compound & symmetry & functional & max. atomic moment [Bohr magnetons] & saturation magnetization [T] & absolute spin polarisation at the Fermi level [%] & FM stabilisation energy against the most favourable competing order [meV per magnetic atom] \\
\hline
AuTaSe & P2/m & r2SCAN+rVV10 & 0.61 & 0.00 & 0.00 & -49 \\
Fe$_{4}$RhPd & P3m1 & r²SCAN & 3.24 & 2.00 & 71 & 87 \\